compound, symmetry, system, functional, remark, result
ReSn4Na15O18F2, P2, start: HSE06, G0W0 from HSE06, -, least direct gap by G0W0 from HSE06 3.35 eV; excess of the least direct gap over the band gap by G0W0 from HSE06 0.01 eV
Al4GeC2, Fd-3m, -, r2SCAN, -, volume 14.0 Å³/atom
Rh4FeCuO8, F-43m, -, r2SCAN+U, -, energy of formation -1.05 eV/atom
Zr5Mg2O12, P-1, -, r2SCAN, -, net moment 0.00 μB/atom
TaZrSc2N5, Cmcm, -, r2SCAN, -, volume 11.5 Å³/atom
Pd9Ni2LiTe2, P4/mmm, -, r2SCAN, the magnetic order is undecided, largest atomic moment 1.28 μB; magnetisation 0.11 T; size of the spin polarisation at Fermi level 10 %
CaLiAs, P-62m, (20-21) surface, r2SCAN, -, surface energy 0.89 J/m2
CoNiS2, P3m1, -, r2SCAN+rVV10, -, density 4.65 g/cm³; cohesive energy 4.39 eV/atom; states at Fermi level 0.71 per eV per atom
PdB3, P-3m1, -, r2SCAN, -, density 6.48 g/cm³; energy above competing phases 90 meV/atom; cohesive energy 5.68 eV/atom; states at Fermi level 0.09 per eV per atom
NiBa, Cmcm, -, r2SCAN, the magnetic order is undecided, largest atomic moment 0.19 μB; magnetisation 0.00 T; size of the spin polarisation at Fermi level 0.00 %; lead of parallel spins over the best other order -0.9 meV per magnetic atom
Al8Fe4La, P1, -, r2SCAN, -, largest atomic moment 2.75 μB; magnetisation 0.49 T; size of the spin polarisation at Fermi level 35 %; lead of parallel spins over the best other order 5 meV per magnetic atom
Mn2CuGa, I4/mmm, (112) surface, r2SCAN, -, work function 4.47 eV
BeHg3S4, Pmn21, -, r2SCAN+rVV10, -, density 6.95 g/cm³; energy above competing phases 49 meV/atom; cohesive energy 2.74 eV/atom
Hf3Mn3C, Fd-3m, -, r2SCAN, -, bulk modulus 122 GPa
ScTeI, Pmmn, -, diffusion Monte Carlo on cohesion (with LDA's fixed nodes), -, cohesive energy by diffusion Monte Carlo 3.97 eV per atom
PbPtAc, P63/mmc, -, the relaxation of a second structure type (r2SCAN), -, theoretical functional's gap in the half-Heusler form 0.00 eV